DFT results

AgIn₃As₂Se₂ [P-4m2] was studied in PET-OMAD-S (machine-learned potential), where its volume equals 27.8 Å³/atom. CdZn2S3 [I-4m2] (+0.75% biaxial strain in the (001) plane) was studied in DFT-r2SCAN, where its volume equals 21.5 Å³/atom. Within DFT-HSE06, CGe₂Si₂ [R3m] is found to have a density of states within about 0.2 eV of the Fermi level of 0.079 states/eV per atom. Within DFT (LDA), Mg4P6As12S [I-43m] (remark: doubtful: it includes the strain energy of another functional's geometry) is found to have an energy of formation of 0.07 eV/atom.